Computed values

| compound | space group | method | volume per atom [Å^3/atom] |
|---|---|---|---|
| BaPO3 | #186 | DFT-PBE | 17.3 |